Computed values

formula	space group	theory	remark	formation energy [eV per atom]
Ni3PdSi8	Pm-3m, no. 221	PBEsol	-	-0.40
BaSnF4	P4/mmm, no. 123	SevenNet-l3i5 (machine-learned potential)	-	-3.07
CoAuSn4	P4/mmm, no. 123	MACE-MPA-0 (machine-learned potential)	-	-0.10
ordered SnSe0.5S0.25Te0.25	Cmmm, no. 65	LDA	-	-0.41
BaCd2Pb3S6	C2/m, no. 12	r²SCAN	-	-0.96
TiOsGa2	F-43m, no. 216	BEEF-vdW	-	-0.18
Pb3SnSeTe3	P4/mmm, no. 123	OFR2	-	-0.44
ZrTeS4	C2/m, no. 12	LDA	-	-0.86
AlNbO4	F-43m, no. 216	HSE06	-	-2.90
Ba2CuAgCd2S5	Cm, no. 8	r²SCAN	-	-1.25
Ti3IrGa5	P-62m, no. 189	PET-OMat-S (machine-learned potential)	-	-0.48
MgRuRhSi	F-43m, no. 216	r²SCAN	-	-0.63
Li2LaBiSe3S	Pm, no. 6	rSCAN	doubtful: it includes the strain energy of another functional's geometry	-1.41
hR24-WB3	R-3m	r²SCAN	-	-0.31
ScPdP	P-62m, no. 189	PBEsol	-	-1.32
AgCuZnSnTe4	I-4	PBEsol	-	-0.16
PtNi2Zn	I-4m2, no. 119	PBEsol	-	-0.23
Mg2NH	R-3m, no. 166	PET-OMAD-S (machine-learned potential)	-	-0.59
Cu2SnSb	R3m, no. 160	MACE-MPA-0 (machine-learned potential)	-	0.12
PbZrO3	R-3, no. 148	r²SCAN	-	-2.68
Al3Rh3Ni2PdZn3	Imm2, no. 44	PBEsol	-	-0.66
ordered In0.5Ga0.5P0.75As0.25	R3m, no. 160	PBEsol	-	-0.26
Rb2PbZn2S4	C2/m, no. 12	LDA	doubtful: it includes the strain energy of another functional's geometry	-0.95
Hf2ThO3I6	Cm	MACE-MPA-0+D3(BJ) (machine-learned potential)	-	-2.19